Relaxed structures from a DFT study of Y on Hf's site in a stack of monoclinic HfO2(010) between TiN(001) electrodes with 7.5 more O per nm²

They can include metastable forms and reference structures, such as a clean host or a free molecule. Learned potentials proposed many of the starting structures, and made any amorphous part.

A periodic cell (Hf55N60O128Ti60Y), relaxed in r2SCAN:
304
Lattice="10.59 0 0 3.6134 10.0883 0 0.1705 -0.6816 30.7804" pbc="T T T"
Ti 1.589 4.246 0.026
Ti 12.772 8.484 0.04
Ti 3.904 5.968 0.052
Ti 3.309 1.728 0.162
N 10.111 4.833 0.214
N 5.97 5.481 0.241
N 8.304 7.235 0.158
N 9.598 0.373 0.337
N 1.236 2.168 0.318
N 7.599 3.089 0.329
N 3.605 3.854 0.295
N 12.45 6.375 0.261
N 4.279 7.98 0.337
N 10.724 8.886 0.254
N 6.597 9.704 0.347
N 5.321 1.435 0.353
Ti 10.041 4.719 2.134
Ti 8.338 7.224 2.103
Ti 7.712 3.014 2.232
Ti 9.471 0.492 2.292
N 7.411 0.912 2.253
Ti 5.364 1.334 2.33
N 3.283 1.746 2.347
Ti 1.193 2.175 2.307
N 12.113 4.279 2.273
N 8.037 5.141 2.291
Ti 5.999 5.535 2.277
N 3.92 5.948 2.302
Ti 12.427 6.379 2.31
N 12.762 8.466 2.32
Ti 10.679 8.902 2.255
Ti 6.616 9.681 2.32
N 0.945 0.048 2.361
N 9.758 2.611 2.387
N 5.656 3.445 2.385
Ti 3.632 3.861 2.362
N 10.37 6.801 2.376
N 6.314 7.611 2.378
Ti 4.261 8.037 2.36
N 8.657 9.3 2.356
Ti 12.094 4.296 4.43
N 10.074 4.701 4.446
Ti 12.739 8.461 4.448
Ti 0.921 0.067 4.477
N 9.458 0.49 4.456
Ti 7.406 0.909 4.465
N 5.353 1.328 4.477
Ti 3.299 1.75 4.452
N 1.227 2.176 4.451
Ti 9.749 2.625 4.456
N 7.718 3.021 4.481
Ti 5.686 3.441 4.486
N 3.596 3.855 4.465
Ti 8.056 5.109 4.481
N 5.992 5.526 4.47
Ti 3.915 5.951 4.458
N 12.432 6.378 4.469
Ti 10.374 6.791 4.452
N 8.35 7.205 4.482
Ti 6.326 7.612 4.498
N 4.238 8.049 4.473
N 10.706 8.883 4.455
Ti 8.677 9.28 4.477
N 6.607 9.728 4.477
N 12.108 4.294 6.548
N 8.667 9.301 6.541
N 0.937 0.064 6.579
Ti 9.449 0.481 6.608
Ti 5.335 1.321 6.645
N 3.278 1.768 6.563
Ti 1.222 2.221 6.619
N 9.767 2.609 6.577
N 5.66 3.439 6.613
Ti 3.57 3.876 6.584
N 8.056 5.106 6.56
Ti 6.002 5.526 6.639
N 3.916 5.956 6.62
N 10.385 6.766 6.648
Ti 4.201 8.034 6.581
N 12.768 8.461 6.55
Ti 6.637 9.728 6.618
N 7.4 0.903 6.672
Ti 7.745 3 6.69
Ti 12.426 6.369 6.684
N 6.311 7.625 6.652
Ti 10.715 8.894 6.713
Ti 8.382 7.195 6.786
Ti 10.086 4.682 6.863
N 9.496 0.388 8.583
N 5.203 1.44 8.598
N 1.259 2.162 8.565
N 3.556 3.934 8.604
N 4.231 8.043 8.634
N 10.83 8.831 8.614
N 6.593 9.736 8.611
N 7.683 2.986 8.672
N 5.973 5.531 8.67
N 12.468 6.439 8.691
N 8.304 7.17 8.71
Ti 0.916 0.075 8.773
N 10.129 4.676 8.799
Ti 5.649 3.411 8.903
Ti 3.965 5.939 8.945
Ti 6.278 7.668 8.921
Ti 7.489 0.846 9.041
Ti 3.177 1.929 9.165
Ti 10.302 6.889 9.307
Ti 12.787 8.372 9.27
Ti 9.732 2.568 9.504
Ti 12.167 4.184 9.529
Ti 8.033 5.021 9.684
Ti 8.349 9.806 9.69
O 1.083 0.365 10.519
O 6.431 0.355 10.495
O 8.653 1.271 10.613
O 2.747 3.018 10.67
O 5.584 3.305 10.676
O 3.752 0.822 10.777
O 10.929 3.017 10.758
O 4.039 5.886 10.824
O 9.289 6.202 10.822
O 11.302 7.8 10.819
O 6.078 7.936 10.808
O 8.596 3.684 10.95
O 12.127 5.311 11.005
O 13.644 8.412 11.005
O 6.919 5.515 11.107
O 8.546 8.611 11.132
Hf 4.811 9.097 11.933
Hf 5.198 4.742 12.05
Y 10.346 4.691 12.092
Hf 10.262 9.159 12.064
Hf 12.883 6.835 12.179
Hf 7.603 7.067 12.226
Hf 2.96 1.919 12.373
Hf 8.278 2.095 12.403
O 6.774 0.863 13.048
O 1.455 0.745 13.06
O 4.389 3.229 13.274
O 3.54 5.645 13.404
O 6.129 5.975 13.353
O 3.67 8.19 13.447
O 6.348 8.428 13.394
O 11.662 8.397 13.396
O 1.78 3.223 13.494
O 9.641 3.206 13.524
O 7.016 3.368 13.46
O 8.74 5.774 13.533
O 11.516 5.945 13.47
O 9.031 8.291 13.516
O 9.379 0.772 13.6
O 4.092 0.796 13.688
Hf 10.992 1.908 14.438
Hf 5.677 1.963 14.423
Hf 4.923 6.992 14.568
Hf 10.232 6.966 14.588
Hf 3.025 4.201 14.869
Hf 8.332 4.219 14.927
Hf 12.871 9.25 14.881
Hf 7.585 9.26 14.91
O 0.363 0.211 15.591
O 5.669 0.253 15.6
O 4.693 5.292 15.669
O 9.977 5.297 15.731
O 4.264 2.833 15.945
O 1.623 2.82 15.992
O 6.923 2.842 15.972
O 9.577 2.823 16.039
O 3.481 7.863 16.05
O 6.143 7.901 15.974
O 11.444 7.907 15.986
O 8.778 7.884 16.079
O 8.308 0.256 16.339
O 7.363 5.344 16.305
O 12.679 5.316 16.281
O 3.011 0.248 16.36
Hf 5.711 4.226 17.053
Hf 11.012 4.198 17.073
Hf 4.905 9.273 17.074
Hf 10.203 9.285 17.067
Hf 3.025 1.962 17.479
Hf 8.326 1.958 17.496
Hf 7.502 7.007 17.52
Hf 12.793 6.993 17.507
O 1.31 0.904 18.173
O 6.607 0.903 18.184
O 5.787 5.936 18.211
O 11.098 5.927 18.216
O 4.456 3.339 18.51
O 1.816 3.347 18.619
O 9.755 3.342 18.554
O 7.107 3.356 18.612
O 3.64 8.389 18.561
O 6.287 8.395 18.609
O 8.94 8.399 18.571
O 11.586 8.389 18.612
O 3.149 5.928 18.948
O 3.952 0.905 18.972
O 9.253 0.893 18.972
O 8.443 5.932 18.95
Hf 5.679 1.963 19.648
Hf 10.976 1.953 19.655
Hf 4.858 7.003 19.655
Hf 10.157 7.004 19.654
Hf 3.09 4.217 20.085
Hf 8.384 4.216 20.088
Hf 7.566 9.268 20.084
Hf 12.856 9.26 20.09
O 0.379 0.229 20.767
O 5.67 0.244 20.773
O 4.798 5.294 20.801
O 10.091 5.293 20.803
O 1.662 2.826 21.133
O 6.953 2.833 21.133
O 6.135 7.869 21.121
O 11.429 7.867 21.131
O 4.309 2.833 21.179
O 9.603 2.823 21.183
O 3.49 7.882 21.227
O 8.786 7.886 21.21
O 7.441 5.294 21.531
O 12.743 5.287 21.528
O 3.022 0.229 21.563
O 8.313 0.231 21.56
Hf 5.749 4.226 22.232
Hf 11.039 4.213 22.223
Hf 4.92 9.26 22.251
Hf 10.211 9.267 22.25
Hf 3.048 1.942 22.665
Hf 8.336 1.941 22.675
Hf 7.526 7.016 22.672
Hf 12.82 6.998 22.681
O 1.324 0.883 23.379
O 6.615 0.883 23.401
O 5.871 5.893 23.475
O 11.171 5.876 23.452
O 4.479 3.346 23.688
O 9.767 3.345 23.677
O 6.319 8.399 23.733
O 8.962 8.399 23.744
O 1.817 3.319 23.764
O 7.104 3.321 23.769
O 3.669 8.398 23.782
O 11.609 8.382 23.755
O 8.559 5.92 24.025
O 9.252 0.889 24.144
O 3.252 5.923 24.06
O 3.971 0.914 24.154
Hf 10.962 1.958 24.83
Hf 4.903 7.03 24.846
Hf 10.2 7.003 24.816
Hf 5.669 1.968 24.862
Hf 3.047 4.22 25.168
Hf 8.321 4.257 25.17
Hf 7.532 9.291 25.302
Hf 12.846 9.262 25.313
O 5.547 0.317 26.119
O 10.82 0.332 26.053
O 9.534 2.95 26.228
O 11.487 7.881 26.246
O 6.134 7.995 26.213
O 1.618 2.795 26.335
O 6.892 2.873 26.334
O 4.294 3.008 26.282
O 4.491 5.548 26.297
O 9.817 5.491 26.268
O 8.819 7.934 26.302
O 7.193 5.343 26.41
O 12.461 5.252 26.401
O 3.538 7.965 26.453
O 8.137 0.283 26.689
O 2.872 0.372 26.669
Hf 10.247 9.116 27.331
Hf 4.979 9.28 27.351
Hf 10.979 4.158 27.521
Hf 5.701 4.411 27.594
Hf 8.306 2.069 27.675
Hf 2.816 6.449 27.729
Hf 8.298 6.501 27.743
Hf 3.167 2.107 27.791
O 10.024 2.624 28.614
O 4.931 2.804 28.71
O 11.667 5.695 28.651
O 6.597 5.922 28.717
O 9.955 7.484 28.744
O 0.627 0.308 28.944
O 1.928 3.288 28.909
O 7.254 3.403 28.917
O 9.242 5.041 28.857
O 4.05 5.344 28.898
O 7.679 8.129 28.906
O 13.014 7.919 29.042
O 5.257 8.186 29.046
O 6.321 -0.166 29.12
O 3.317 0.747 29.198
O 8.534 0.785 29.233
Ti 10.239 1.402 30.038
Ti 10.584 6.13 30.138
Ti 6.431 7.071 30.249
Ti 8.888 8.601 30.221
Ti 8.207 4.338 30.428
Ti 5.78 2.827 30.455
Ti 4.824 9.287 30.554
Ti 7.485 0.29 30.694

A periodic cell (Hf55N60O128Ti60Y), relaxed in r2SCAN:
304
Lattice="10.59 0 0 3.6134 10.0883 0 0.1705 -0.6816 30.7804" pbc="T T T"
Ti 1.564 4.26 0.021
Ti 3.875 5.985 0.043
Ti 12.737 8.5 0.037
Ti 3.285 1.745 0.162
N 10.083 4.86 0.214
N 5.944 5.511 0.234
N 8.278 7.245 0.153
N 9.584 0.379 0.335
N 5.293 1.457 0.349
N 1.21 2.185 0.316
N 7.558 3.115 0.335
N 3.577 3.872 0.296
N 12.419 6.391 0.258
N 4.253 7.991 0.338
N 10.698 8.905 0.256
N 6.571 9.712 0.344
Ti 10.012 4.741 2.134
Ti 8.309 7.244 2.099
N 7.383 0.934 2.247
Ti 7.681 3.038 2.235
Ti 9.444 0.515 2.28
Ti 5.331 1.357 2.332
N 3.253 1.768 2.343
Ti 1.165 2.198 2.305
N 12.082 4.299 2.273
N 8.005 5.165 2.296
Ti 5.968 5.56 2.273
N 3.889 5.967 2.305
Ti 12.397 6.396 2.308
N 12.732 8.486 2.318
Ti 10.65 8.923 2.259
Ti 6.588 9.699 2.319
N 0.915 0.068 2.363
N 9.728 2.632 2.391
N 5.624 3.472 2.387
Ti 3.6 3.884 2.363
N 10.337 6.822 2.383
N 6.285 7.628 2.379
Ti 4.224 8.055 2.362
N 8.626 9.321 2.355
Ti 3.267 1.771 4.449
Ti 12.062 4.322 4.433
N 10.042 4.724 4.445
Ti 12.704 8.48 4.446
Ti 0.887 0.087 4.473
N 9.426 0.514 4.452
Ti 7.374 0.937 4.457
N 5.322 1.353 4.465
N 1.195 2.197 4.454
Ti 9.722 2.653 4.457
N 7.688 3.049 4.485
Ti 5.651 3.473 4.488
N 3.562 3.879 4.472
Ti 8.025 5.132 4.484
N 5.957 5.551 4.474
Ti 3.876 5.974 4.462
N 12.396 6.401 4.472
Ti 10.344 6.808 4.454
N 8.317 7.231 4.488
Ti 6.292 7.632 4.496
N 4.204 8.069 4.474
N 10.673 8.907 4.457
Ti 8.646 9.299 4.472
N 6.573 9.75 4.471
N 8.629 9.346 6.537
N 0.905 0.083 6.572
Ti 9.414 0.502 6.612
N 7.373 0.934 6.65
Ti 5.306 1.348 6.614
N 3.25 1.784 6.567
Ti 1.194 2.239 6.62
N 9.738 2.626 6.587
N 5.631 3.465 6.618
Ti 3.527 3.899 6.606
N 12.071 4.318 6.554
N 8.018 5.147 6.568
N 3.872 5.98 6.626
N 6.271 7.651 6.64
Ti 4.162 8.057 6.579
N 12.723 8.5 6.551
Ti 6.603 9.758 6.587
Ti 7.715 3.02 6.685
Ti 5.973 5.554 6.666
Ti 12.377 6.408 6.716
N 10.342 6.799 6.677
Ti 10.682 8.937 6.68
Ti 8.346 7.239 6.792
Ti 10.05 4.704 6.9
N 9.471 0.412 8.58
N 5.231 1.416 8.588
N 1.224 2.141 8.571
N 3.539 3.939 8.618
N 4.199 8.067 8.637
N 10.697 8.912 8.641
N 6.575 9.742 8.612
N 7.681 2.991 8.685
N 5.895 5.57 8.651
N 12.418 6.563 8.671
N 8.295 7.454 8.705
Ti 0.904 0.078 8.771
N 10.072 4.64 8.797
Ti 5.583 3.423 8.881
Ti 3.934 5.961 8.938
Ti 6.248 7.729 8.932
Ti 7.401 0.891 9.078
Ti 3.249 1.75 9.201
Ti 10.295 6.934 9.282
Ti 12.746 8.436 9.3
Ti 9.758 2.467 9.422
Ti 8.505 9.582 9.501
Ti 1.595 4.019 9.574
Ti 8.071 4.847 9.784
O 1.035 0.351 10.52
O 6.386 0.372 10.544
O 8.629 1.261 10.608
O 3.788 0.735 10.738
O 2.756 2.935 10.676
O 10.898 2.974 10.742
O 5.569 3.323 10.654
O 4.023 5.912 10.836
O 9.285 6.157 10.77
O 11.29 7.796 10.81
O 6.071 7.933 10.816
O 8.573 3.645 11.021
O 12.14 5.271 10.959
O 13.62 8.421 11.017
O 6.904 5.519 11.089
O 8.561 8.573 11.132
Hf 4.814 9.086 11.937
Hf 5.19 4.747 12.04
Y 10.372 4.672 12.082
Hf 10.252 9.146 12.072
Hf 12.909 6.797 12.151
Hf 7.617 7.05 12.215
Hf 3.065 1.833 12.348
Hf 8.34 2.022 12.444
O 1.533 0.703 13.058
O 6.843 0.814 13.104
O 4.457 3.192 13.264
O 3.566 5.609 13.393
O 6.158 5.928 13.36
O 11.548 5.912 13.446
O 3.693 8.146 13.438
O 6.369 8.387 13.405
O 11.676 8.367 13.396
O 1.858 3.166 13.481
O 9.709 3.171 13.526
O 7.091 3.309 13.484
O 8.779 5.743 13.513
O 9.048 8.256 13.523
O 9.468 0.716 13.576
O 4.174 0.742 13.685
Hf 5.728 1.937 14.441
Hf 11.065 1.876 14.425
Hf 10.271 6.942 14.575
Hf 4.96 6.965 14.565
Hf 3.066 4.161 14.858
Hf 8.379 4.193 14.925
Hf 7.622 9.223 14.919
Hf 12.905 9.211 14.878
O 0.402 0.178 15.585
O 5.696 0.226 15.626
O 4.731 5.262 15.664
O 10.023 5.273 15.719
O 4.302 2.801 15.944
O 1.662 2.792 15.988
O 6.961 2.818 15.988
O 9.616 2.798 16.038
O 3.513 7.834 16.044
O 6.174 7.871 15.98
O 11.479 7.877 15.984
O 8.816 7.851 16.08
O 8.344 0.232 16.327
O 2.127 5.284 16.273
O 7.405 5.318 16.305
O 3.039 0.224 16.355
Hf 5.747 4.205 17.053
Hf 11.047 4.172 17.066
Hf 4.937 9.248 17.073
Hf 10.242 9.258 17.07
Hf 3.061 1.937 17.477
Hf 8.363 1.934 17.493
Hf 7.537 6.981 17.52
Hf 12.826 6.961 17.501
O 1.346 0.88 18.174
O 6.652 0.874 18.193
O 5.822 5.912 18.212
O 11.131 5.901 18.212
O 4.49 3.316 18.508
O 1.85 3.323 18.615
O 7.141 3.332 18.614
O 9.788 3.32 18.553
O 3.672 8.364 18.558
O 6.321 8.372 18.609
O 8.973 8.376 18.572
O 11.623 8.36 18.611
O 3.183 5.903 18.942
O 8.478 5.908 18.949
O 3.99 0.88 18.966
O 9.291 0.867 18.965
Hf 5.713 1.941 19.645
Hf 11.008 1.932 19.651
Hf 4.889 6.983 19.653
Hf 10.19 6.981 19.651
Hf 3.119 4.197 20.082
Hf 8.414 4.194 20.087
Hf 7.596 9.248 20.082
Hf 12.886 9.239 20.087
O 0.408 0.209 20.766
O 5.696 0.225 20.775
O 4.825 5.276 20.799
O 10.12 5.274 20.802
O 1.689 2.809 21.13
O 6.98 2.815 21.133
O 11.456 7.849 21.131
O 6.162 7.851 21.121
O 4.337 2.813 21.176
O 9.631 2.802 21.181
O 3.518 7.862 21.225
O 8.814 7.866 21.208
O 2.18 5.27 21.526
O 7.467 5.276 21.528
O 3.047 0.212 21.558
O 8.341 0.212 21.557
Hf 5.774 4.21 22.229
Hf 11.065 4.196 22.221
Hf 4.946 9.243 22.25
Hf 10.237 9.25 22.248
Hf 3.071 1.928 22.659
Hf 8.36 1.925 22.671
Hf 7.55 7.001 22.666
Hf 12.843 6.983 22.677
O 1.346 0.869 23.376
O 6.639 0.868 23.398
O 5.895 5.877 23.472
O 11.195 5.861 23.451
O 4.499 3.335 23.684
O 9.788 3.333 23.674
O 6.344 8.384 23.731
O 8.986 8.386 23.74
O 1.838 3.303 23.762
O 7.125 3.305 23.766
O 3.692 8.385 23.78
O 11.634 8.367 23.758
O 8.585 5.907 24.02
O 3.995 0.9 24.146
O 9.273 0.875 24.143
O 3.276 5.91 24.054
Hf 10.981 1.945 24.825
Hf 4.926 7.016 24.841
Hf 10.224 6.991 24.814
Hf 5.688 1.955 24.854
Hf 3.063 4.212 25.163
Hf 8.337 4.248 25.163
Hf 7.555 9.281 25.296
Hf 12.867 9.252 25.314
O 10.845 0.32 26.047
O 5.573 0.306 26.111
O 9.542 2.939 26.225
O 6.158 7.983 26.211
O 1.625 2.787 26.335
O 6.897 2.868 26.332
O 4.304 2.997 26.277
O 4.501 5.54 26.291
O 9.826 5.483 26.264
O 8.841 7.928 26.296
O 11.509 7.868 26.253
O 12.471 5.242 26.397
O 7.201 5.335 26.4
O 3.559 7.959 26.451
O 8.161 0.275 26.696
O 2.896 0.366 26.663
Hf 10.265 9.109 27.334
Hf 5.005 9.271 27.345
Hf 10.982 4.153 27.514
Hf 5.703 4.404 27.584
Hf 8.304 2.07 27.672
Hf 2.804 6.458 27.723
Hf 8.292 6.504 27.732
Hf 3.164 2.109 27.785
O 10.018 2.629 28.615
O 11.655 5.698 28.642
O 4.917 2.813 28.714
O 6.589 5.921 28.705
O 9.943 7.487 28.742
O 0.616 0.293 28.93
O 1.921 3.291 28.907
O 7.246 3.408 28.911
O 9.23 5.046 28.851
O 4.034 5.356 28.897
O 7.663 8.132 28.894
O 12.985 7.926 29.038
O 5.242 8.171 29.042
O 6.299 -0.161 29.114
O 3.288 0.752 29.198
O 8.508 0.803 29.246
Ti 10.239 1.385 30.016
Ti 10.57 6.13 30.13
Ti 6.416 7.054 30.246
Ti 8.866 8.608 30.207
Ti 8.189 4.352 30.419
Ti 5.754 2.848 30.46
Ti 4.813 9.27 30.549
Ti 7.448 0.313 30.702
